B diffusion along the Σ19 (116)[1-10] symmetric tilt grain boundary in bcc W; GGA-PBEsol (remark: the same calculation in r2SCAN missed its lab check); segregation energy from its most stable site in bulk W (negative if bound) -4.04 eV